Crystal	Symmetry	System	Functional	Average DOS within approximately ±0.2 eV of the Fermi level [states/eV per atom]	E(ε) − E(0) [meV per atom]	Average in-plane normal stress (+ tensile, − compressive) [GPa]
Sn3Si6C	Imm2	+3% biaxial strain in the (001) plane, other dimensions held	DFT-HSE06	0.088	21.78	5.076